RPBE predicts that a vacant oxygen site near the boundary between (001)-oriented SnO and its amorphous Al2O3 overlayer (2.7 Å into the SnO from interface 1, total charge 0, reaction: the O vacancy + H2 → 2 H on its cations) (remark: one path at one site in one model; not checked against measurements) has a forward reaction barrier of 1.03 eV, an activation energy for the reverse reaction, E_a,r of 0.82 eV and an energy of reaction (final minus initial state) of 0.21 eV.
DD-PBE0 on HSE06 geometries gives a hafnium dopant on an aluminum site neighboring a zirconium dopant on an aluminum site in wurtzite AlN [P63mc, No. 186] (charge 0, spin 1, about Cs symmetry, nucleus: Hf with 5 N at 2.05 to 2.88 Å, part of the defect, 2.84 Å from the atom with the most spin) (remark: the ground state is unsure) a N↑ − N↓ in the atom's Voronoi cell of 0.475 electrons.
r²SCAN+rVV10//rev-vdW-DF2 predicts that the reaction Hf(N(CH3)2)4(NH3)* → Hf(N(CH3)2)4(NH2)* + H* on Hf/N-terminated HfN(100) (remark: the same calculation in rev-vdW-DF2 missed its lab check; further bonds break past the saddle) has a transition-state energy relative to the adsorbed reactant of 1.41 eV.
r²SCAN+rVV10 with HSE06 band edges predicts that a gold dopant on an arsenic site in monoclinic As2Se3 [P21/c, No. 14] (4e position, CN = 3 (Se), average neighbour distance 2.43 Å) (remark: spin-orbit coupling matters here, and is left out; less sure for a partly filled d or f shell; a lower state may be missing) has a (0/-) level relative to the valence band maximum of 0.84 eV and a (0/-) level's depth below the conduction band minimum of 1.16 eV.
DFT (r2SCAN) gives B on Si's site near the interface of SiO2 on the polar faces of 4H-SiC (1.5 Å into the amorphous SiO2 from interface 2, the C face, (000-1), of 4H-SiC against SiO2, at a site bonded to 1 C + 3 O, Fermi level at the VBM of 4H-SiC, against α-rhombohedral B and Si) (remark: one site in one model; not checked against measurements) an E^f (q = +1) of 2.37 eV, an E^f (q = 0) of 2.21 eV and an E^f (q = -1) of 3.03 eV.
r²SCAN with semicore states gives an O atom (bonded to 3 In and 1 Ga at 1.98 to 2.28 Å) in a-InGaO (In:Ga = 3:1) (non-defective cell, melt-quench realization 5) (remark: such values missed their lab check; a learned potential made the glass; the sign means little, as η is near 1) a ¹⁷O quadrupolar coupling constant C_Q of -1.56 MHz.
r²SCAN+rVV10//rev-vdW-DF2 gives cyclo[CH2CH2CH2CH2CH2CH2CH2CH2] adsorbed on Al/Cu-terminated θ-CuAl2(101) (remark: the same calculation in rev-vdW-DF2 missed its lab check) a surface binding energy of the adsorbate, E_b (negative if bound) of -0.50 eV and a formation energy ΔE_f with respect to gaseous CH4 and H2 of 5.68 eV.
r²SCAN ΔSCF on r²SCAN+rVV10 geometries gives an N atom (in C4H10N; bonded to 2 C, and to 2 Zn of the surface) of the adsorbed product of the step SiH2(NEt2)2 → SiH2(NEt2)* + NEt2* on ZnO(10-10) (wurtzite, clean surface) (surface coverage 0.75 nm⁻²) (remark: not checked against measurements; the product may have lower forms) a N 1s core-level BE shift referenced to N bonded to 2 C and Si in the isolated BDEAS precursor of -0.41 eV, an initial-state part of the N 1s shift (relative to N bonded to 2 C and Si in gaseous SiH2(NEt2)2) of 1.37 eV and a final-state (screening) part of the N 1s shift (relative to N bonded to 2 C and Si in gaseous SiH2(NEt2)2) of -1.78 eV.
LAK on r²SCAN geometries gives a Zn atom (bonded to 4 O; 2.76 Å from the defect) at interstitial H (charge -1; as H on metal; nearest metals In at 1.8 Å, In at 2.2 Å, Zn at 2.8 Å, In at 3.2 Å and Ga at 3.4 Å) in amorphous In-Ga-Zn oxide (In:Ga:Zn = 3:2:1) (remark: such values missed their lab check; a learned potential made the glass; usually not the lowest form at this charge) a ⁶⁷Zn C_Q of -24.4 MHz.
HSE06 on r²SCAN geometries gives an O atom (bonded to 2 In and 2 Zn; 3.20 Å from the defect) at interstitial H (charge -1; as H on metal; nearest metals In at 1.9 Å, Zn at 2.0 Å, In at 2.2 Å, In at 3.2 Å and In at 3.2 Å) in a-InZnO (In:Zn = 1:2) (remark: such values missed their lab check; a learned potential made the glass; usually not the lowest form at this charge) a ¹⁷O quadrupolar coupling constant C_Q of 2.28 MHz.
r²SCAN on r²SCAN+rVV10 geometries gives MoSe2 (2H polytype, P63/mmc) containing 3.2×10²⁰ I atoms per cm³ on 1% of its Se lattice sites (bulk layered compound, periodic impurities in the neutral charge state, lattice vectors from r2SCAN+rVV10 before doping, SOC off) (remark: not checked against measurements) a magnetic moment per dopant atom of 0.28 μ_B, an I local moment of 0.01 μ_B and a spin moment on the atoms adjacent to I of 0.21 μ_B.
r²SCAN on HSE06 geometries gives a lithium dopant on a gallium site neighboring lithium in an interstitial position in beta-Ga2O3 [C2/m, No. 12] (charge 0, spin 1/2, on the Ga site with 4 O at a mean 1.84 Å, about C1 symmetry, nucleus: Li with 4 O at 1.79 to 2.10 Å, 1 Li at 2.24 Å and 1 Ga at 2.54 Å, part of the defect, 1.9 Å from the atom with the most spin) (remark: a lower, rearranged state exists) a ⁷Li isotropic hyperfine coupling constant of -2.16 MHz, an anisotropic ⁷Li hyperfine constant b (A∥ = a + 2b) of 2.89 MHz, an e²qQ/h for ⁷Li of -0.28 MHz and a N↑ − N↓ in the atom's Voronoi cell of -0.001 electrons.
hybrid DFT (HSE06) gives V_Ga + H near the interface of an amorphous HfO2 film on amorphous InGaZnO4 (1.0 Å into the a-InGaZnO4 from interface 1) (remark: one site in one model) an integrated spin density in charge state +2 of 0.00 μ_B, a nearest-neighbour distance of the H atom (H–O), q = +2 of 0.961 Å and a partial charge of the hydrogen atom from intrinsic atomic orbitals, charge state +2 of 0.38 e.
RPBE + harmonic transition-state theory on rescaled rev-vdW-DF2 geometries and vibrations gives N out-diffusion at the Co/Si-terminated CoSi(100) surface (1.3 × 10¹⁴ N atoms/cm², migration from the most favorable site 2.15–4.3 Å deep to the most favorable one no deeper than 2.15 Å) (remark: not checked against measurements; a lower route may have been missed) a log10 of the rate coefficient in 1/s at 200 °C of 3.1, a log10 of the rate coefficient in 1/s at 300 °C of 4.9 and a log10 of the rate coefficient in 1/s at 400 °C of 6.1.
RPBE//r²SCAN+rVV10 predicts that the etch step H2O2(g) → H2O (near the surface, with no covalent bond to it) + O (on the site's neighbour Si and a further Si), with the surface's Si-Si parted (the first reaction of H2O2 near the Si-Si back bond of (*Si)2(*SiH)SiH; biaxially strained by +2%) on Si(100)-2×1 with the dangling bond of every dimer atom saturated by one H (1.23 nm² surface cell) (remark: r2SCAN+rVV10 missed its lab check on barriers; another bond may react more easily) has a ΔE‡ relative to the adsorbed reactants of 0.79 eV, an E(TS) − E(separated reactants) of 0.89 eV, a ΔE‡_rev of 5.04 eV and a ΔE‡_overall (maximum of E_j − E_i with state j after state i) of 0.89 eV.
DFT (r2SCAN) predicts that an O atom (bonded to 3 Ga; 3.27 Å from the defect) at interstitial H (charge -1; as H on metal; nearest metals Zn at 1.7 Å, Ga at 1.7 Å, Ga at 2.6 Å, Ga at 2.6 Å and Ga at 3.3 Å) in a-GaZnO (Ga:Zn = 5:1) (remark: not checked against measurements; a learned potential made the glass; usually not the lowest form at this charge; without the cell's charged background, about 0.2 eV higher per unit of positive charge; with the core hole its sign may differ) has an O 1s BE shift (initial state only) vs. mean O BE of the defect-free film of 0.35 eV and an O 1s binding energy shift in the initial-state approximation, relative to the same atom without the defect of -0.06 eV.
hybrid DFT (HSE06) gives interstitial Pd in hexagonal La2O3 [P-3m1] (with the pure elements as reservoirs) (remark: a lower state may be missing; a hybrid suits this metal reservoir poorly; not checked against measurements) a formation energy ΔE_f with the Fermi level at the center of the bandgap of 3.25 eV, a most stable charge state with the Fermi level at midgap of 0.00 e, an E_form at the VBM (q = +4) of -3.39 eV, an E_form at the VBM (q = +2) of -1.42 eV, an E_form at the VBM (q = +1) of 0.68 eV and an E_form at the VBM (q = 0) of 3.25 eV.
CCSD(T)//ωB97X-D3(BJ) gives the gas-phase abstraction TiF4 + GeH3 → TiF3 + GeH3F (remark: the same calculation in ωB97M-V missed its lab check on transition metals' reaction enthalpies) a molar reaction enthalpy Δ_rH at T = 298 K of 15.1 kJ/mol.
hybrid DFT (HSE06) gives Si on Ga's site next to Si on Ga's site in zinc-blende GaP [F-43m] (in its lowest form at each charge) (remark: the pair may not be bound; not checked against measurements) an E_f(strained) − E_f(unstrained) for q = +2 at E_F = E_VBM, hydrostatic ΔV/V_0 = -1.5% of -47 meV, an E_f(strained) − E_f(unstrained) for q = +2 at E_F = E_VBM, hydrostatic ΔV/V_0 = +1.5% of 45 meV, a strain-induced change in formation energy of the defect in charge state +2 with the Fermi level at the valence band maximum, most favourable orientation, (001) biaxial strain of -2% of 80 meV, a strain-induced change in formation energy of the defect in charge state +2 with the Fermi level at the valence band maximum, most favourable orientation, (001) biaxial strain of +2% of 336 meV, a formation enthalpy change of the defect in charge state +2 with uniaxial loading along [110] to -1% strain, preferred orientation, Fermi energy at the valence-band edge of 99 meV and a formation enthalpy change of the defect in charge state +2 with uniaxial loading along [110] to +1% strain, preferred orientation, Fermi energy at the valence-band edge of 83 meV.
HSE06-D3(BJ)//r²SCAN+rVV10 gives the reaction GaCH3(g) + H* → GaH(CH3)* (insertion in a surface bond) at a surface Sn atom next to Ge on (2×1) phase of H-covered Ge(001) (2.56 nm² surface cell) (remark: not checked against measurements) a forward reaction barrier from the adsorbed state of 0.43 eV, an apparent activation energy (TS relative to the separated reactants) of -0.15 eV and a backward reaction barrier of 1.52 eV.
r²SCAN on r²SCAN+rVV10 geometries predicts that the reaction Si-H + HCl → Si-Cl + H2 of one molecule with one Si-H bond in a-Si:H (10% H, H12Si108 cell) (representative site, Si–H bond 1.49 Å, attacked Si bound to 2 H and 2 Si, leaving H bound to 1 Si) (remark: not checked against measurements; a learned potential made the glass; some cells of the glass have a lower form) has an initial-state energy (molecule next to the bond) referenced to the free gas and the bare glass of 1.80 eV.
HSE06 on r²SCAN+rVV10 geometries gives Gd-doped polar orthorhombic HfO2 (Pca2₁) with Gd on 6.25% of cation sites and charge-compensating vacancies on 1.56% of O sites (Hf30Gd2O63 SQS supercell, one configuration, matched to the polar phase's (001) plane at -1% biaxial strain, own lowest-energy orientation) (remark: not checked against measurements; 4f levels left out) a calculated energy gap (counting any defect levels) of 4.9 eV.
HSE06-D3(BJ)//r²SCAN+rVV10 gives the reaction In* + 3 F* + NMe3(g) → In vacancy + InF3(NMe3)(g) at a top In atom (originally bonded to 6 F) on InF3 (01-12) (1.17 nm² surface cell) (remark: not checked against measurements) a ΔE_rxn per atom removed (overall reaction) of 3.18 eV.
r²SCAN molecular dynamics gives the recoil ejection of N from the surface of (110)-oriented copper with 2.8 × 10¹⁴ nitrogen atoms/cm² added to its bare surface (outward normal impulse on the nitrogen atom, bound to the surface via 4 copper neighbors and recessed 0.02 Å from the highest atom, recoil energy 5.247 eV, one trajectory in a 0.72 nm² cell at 0 K) a max. N restoring force of 3.24 eV/Å, a height gained by the nitrogen atom at the force maximum of 1.33 Å, a polar angle of the outgoing velocity as the N comes free of 0 °, an E_∥ of N as it clears the surface of 0.00 eV, a kinetic energy E_k of the slab as the nitrogen atom comes free of the surface of 0.25 eV and a maximum slab-atom displacement d_max as the N clears the surface of 0.36 Å.